Computed values

Within DD-PBE0 on HSE06 geometries, interstitial Si in α-quartz SiO2 (P3221) (charge +1, spin 1/2, about C1 symmetry, nucleus: O with 3 Si at 1.74 to 1.85 Å, 1.85 Å from the atom with the most spin) (remark: the state is in doubt) is found to have a Fermi contact hyperfine coupling a_iso of ¹⁷O of -36.2 MHz, a ¹⁷O anisotropic HFCC A_aniso (A∥ = A_iso + 2A_aniso) of -4.68 MHz, an oxygen-17 quadrupole coupling constant (QCC) of 5.93 MHz and an atomic spin population (Voronoi partitioning) of 0.034 electrons.
Cr on Hf's site in monoclinic HfO2 (P21/c) (charge +1, spin 1/2, about C1 symmetry, nucleus: O with 1 Cr at 2.08 Å and 3 Hf at 2.17 to 2.44 Å, 2.08 Å from the atom with the most spin) was studied in DD-PBE0 on HSE06 geometries, where its Fermi contact hyperfine coupling a_iso of ¹⁷O equals 2.96 MHz, its ¹⁷O anisotropic HFCC A_aniso (A∥ = A_iso + 2A_aniso) equals 5.12 MHz, its oxygen-17 quadrupole coupling constant (QCC) equals -3.57 MHz and its atomic spin population (Voronoi partitioning) equals -0.008 electrons.